First-principles data

r2SCAN run on cubic HfFeNiAl (F-43m) finished: magnetization M = 0.00 μB/atom
r2SCAN run on hexagonal BiTa7O19 (P-6c2) finished: O 2p orbital occupancy per atom = 4.9, barycentre of the filled part of the O 2p band referenced to the valence band edge Ev = -2.52 eV
HSE06 run on monoclinic BaFe2Si2O7 (P2_1/c) finished: theoretical Eg^dir = 3.42 eV
r2SCAN shifted to the HSE06 gap + SOC run on rhombohedral BiAuSe2 (R-3m) finished: theoretical onset energy in excess of the band gap Eg = 0.64 eV, lowest photon energy with direct absorption coefficient α_dir ≥ 10 μm⁻¹ = 1.80 eV, direct contribution to the absorption coefficient at 589 nm = 21 per μm, ideal solar conversion efficiency of a 0.5 micron thick PV cell without phonon-assisted absorption = 12.7 %
r2SCAN run on rhombohedral Ru3Sn2S2 (R-3m), 99Ru Mössbauer effect finished: Ru isomer shift relative to Ru metal = -0.54 mm/s, quadrupolar coupling constant at the Ru nucleus = -0.57 mm/s, principal EFG component Vzz at the Ru site = -7.30 ×10²¹ V/m², Ru-site field-gradient asymmetry parameter = 0.20
r2SCAN run on orthorhombic Ba2IrPtAl4 (Amm2) finished: partial DOS of Ba 5d states at EF per eV and Ba atom = 0.63, partial DOS of Ir 5d states at EF per eV and Ir atom = 0.46, partial DOS of Pt 5d states at EF per eV and Pt atom = 0.21, partial DOS of Al 3p states at EF per eV and Al atom = 0.51
r2SCAN+U run on triclinic NiV(BO3)2 (P-1) finished: maximum local spin magnetic moment μ_spin within a sphere = 1.72 Bohr magnetons
r2SCAN run on ScZrNi2Al4 (Amm2) finished: Sc 3d orbital occupancy per atom = 1.9, barycentre of the filled part of the Sc 3d band referenced to the Fermi energy = -2.00 eV, Zr 4d orbital occupancy per atom = 3.2, barycentre of the filled part of the Zr 4d band referenced to the Fermi energy = -2.15 eV, Ni 3d orbital occupancy per atom = 8.9, barycentre of the filled part of the Ni 3d band referenced to the Fermi energy = -2.39 eV
r2SCAN run on rhombohedral Na4ScRh3O8 (R-3m) finished: electron effective mass in the ab plane = 0.94 m_0, electron effective mass along c = 1.2 m_0
r2SCAN+rVV10 shifted to the HSE06 gap run on triclinic C18H14N4O2 (P-1) finished: lowest photon energy with direct absorption coefficient α_dir ≥ 1 μm⁻¹ = 3.51 eV, theoretical onset energy in excess of the band gap Eg = 0.16 eV, lowest photon energy with direct absorption coefficient α_dir ≥ 10 μm⁻¹ = 3.54 eV, direct contribution to the absorption coefficient at 589 nm = 0.00 per μm, ideal solar conversion efficiency of a 0.5 micron thick PV cell without phonon-assisted absorption = 1.2 %
r2SCAN+rVV10 run on Cu2CdI2Br2 (P2) finished: average QTAIM charge of Cu = 0.45 e, average QTAIM charge of Cd = 0.90 e, average QTAIM charge of I = -0.37 e, average QTAIM charge of Br = -0.54 e
r2SCAN run on Ag2PbBiF8 (P-1) finished: Bader volume averaged over Ag sites = 17.3 Å^3, Bader volume averaged over Pb sites = 20.5 Å^3, Bader volume averaged over Bi sites = 16.6 Å^3, Bader volume averaged over F sites = 14.0 Å^3